Computed values

Compound; Symmetry; Case; Method; Calculated lowest direct bandgap [eV]; observed
rock-salt MgO; -; (111) biaxial strain, ε = +1%; PBE; 4.524; unstrained MgO (Fm-3m): band gap = 7.7 eV (direct, optical)
rock-salt NaF; Fm-3m; -; PBEsol; 6.117; band gap = 11.5 eV (approximate value)